bare β-Si3N4(0001), surface N atom (bonded to N and 2 Si; 0.1 Å below the adsorbate-free surface's top heavy atom) beside reacted O3 (split into O (on Si) and O2 (on N and Si)), coverage 0.67 per nm² / PBEsol ΔSCF on r2SCAN+rVV10 geometries (remark: its lab check passed, but had no case like this; the surface is metastable, as it has a lower form; other products may be lower; less sure, as electrons probably drifted into a level that the hole pulls down) / N 1s binding energy (referenced to the vacuum level of the adsorbate-free surface, calibrated to one measured line) 404.66 eV / N 1s core-level shift with respect to the substrate line 1.85 eV